Compound & Space group & Method & Electron mass (in the ab plane) [m_e] & Electron mass (along c) [m_e] \\
\hline
Rb4Ce3ScS8 & R-3m, no. 166 & r2SCAN+rVV10 & 0.77 & 1.1 \\